Simulation summary

Sc2HfAu intermetallic (P4/mmm, no. 123), in the unit cell of Sc2HfCu
functional: r²SCAN+SOC
density of states within about 0.2 eV of the Fermi level: 0.865 states/eV per atom

CaNi2Sn2O7 (calcium nickel tin oxide) (I4/mmm, no. 139)
functional: rigid-ion Morse (force field)
remark: not the ground state
bulk modulus: 159 GPa